Computed values

According to r²SCAN, orthorhombic RuCo$_2$NiRh$_2$Al$_6$ in Pmm2, orthorhombic has a near-Fermi-level density of states (DOS, window half-width ≈ 0.4 eV) of 0.322 states/eV per atom. At the r²SCAN level, orthorhombic Nb$_2$MoWPt$_2$Al$_{10}$ in Fmm2, orthorhombic (at 10 GPa) shows a near-Fermi-level density of states (DOS, window half-width ≈ 0.4 eV) of 0.395 states/eV per atom. According to PBEsol, tetragonal Rh$_2$CoBi in I4/mmm, tetragonal (spins up-up-down) has a near-Fermi-level density of states (DOS, window half-width ≈ 0.4 eV) of 1.014 states/eV per atom, a spin polarization near the Fermi level of -12.70 %, a highest spin magnetic moment among all atomic sites of 1.640 Bohr magnetons and an energy relative to the state initialized with parallel spins of 66.83 meV per Co atom. At the rev-vdW-DF2 level, monoclinic Cu$_2$Sn$_2$Te$_3$ in P2$_1$/c, monoclinic shows a near-Fermi-level density of states (DOS, window half-width ≈ 0.4 eV) of 0.267 states/eV per atom.